Simulation summary

| crystal | space group | case | method | remark | result |
|---|---|---|---|---|---|
| Ca4InSb(101) slab | P4/mmm, no. 123 | 8.6 Å thick | PBEsol | - | ionization potential 2.48 eV |
| MnFe2Al3(101) slab | P4/mmm, no. 123 | 10.8 Å thick | PBEsol | - | surface energy 2.47 J/m2 |
| C15b MgCu4Sn | - | substitutional Sb impurity at the Sn site, on 1 of 4 sublattice sites | LDA | doubtful: it includes the strain energy of another functional's geometry | substitution energy 0.25 eV |
| RhAl3(11-20) slab | P6_3/mmc, no. 194 | 8.5 Å thick | r²SCAN+D3(BJ) | - | work function 4.57 eV |
| Ti8GaC4 | I4/m, no. 87 | neutral interstitial C, 26-site supercell, all Δμ = 0 relative to the elemental phases | LDA | doubtful: it includes the strain energy of another functional's geometry | formation energy -0.48 eV |
| LaSc2Ga2 | I4/mmm, no. 139 | neutral missing Sc atom, 25-site supercell, all Δμ = 0 relative to the elemental phases | HSE06 | doubtful: it includes the strain energy of another functional's geometry | formation energy 2.09 eV |
| Ga6Al2NP7 | Pm, no. 6 | neutral missing Ga atom (site 2 of 6), periodic cell with 32 atoms | r2SCAN | - | mean outward shift of the defect site's first shell of neighbours -0.144 Å; largest shift of a host atom 0.171 Å |
| Sr2Pt8Sb5P7 | P1, no. 1 | - | PBEsol | - | volume 19.9 Å³/atom |
| Ti2NbMn3 | P4/mmm, no. 123 | neutral missing Nb atom, periodic cell with 24 atoms | PBEsol+DMFT | - | largest lasting moment of a d shell in the paramagnet 1.263 μB; largest instantaneous moment of a d shell 2.346 μB |
| WTe2 | P-6m2 | sheet, 1 layer | HISS | - | electron effective mass 0.26 m_e |
| Pd5Au2Zn2(100) slab | C2/m, no. 12 | 11.2 Å thick | r²SCAN+SOC | - | work function 4.79 eV |
| CaNi2O5 | Cmcm, no. 63 | substitutional Cu impurity at the Ni site, 25% Cu-doped | HISS | not the ground state | largest spin moment on one atom 1.477 μB |
| CaNi4Ge6 | I-42m | (001) surface, 13.1 Å film | PBEsol | - | density of states within about 0.2 eV of the Fermi level 0.426 states/eV per atom |
| V2AlC MAX phase | P6_3/mmc, no. 194 | substitutional Mg impurity at the vanadium site, on 1 of 16 sublattice sites | r2SCAN | - | lattice constant a 2.895 Å; lattice constant c 13.22 Å; mean distance from the doped site to its 3 nearest neighbours 2.153 Å; change in volume per atom 1.518 % |
| Pb4SnSe2Te3 | Fmm2, no. 42 | - | r2SCAN | - | lattice constant c 31.98 Å |
| Cd3ZnS2Se2(010) slab | Amm2, no. 38 | 5.3 Å thick | HSE06 | - | calculated band gap 1.96 eV |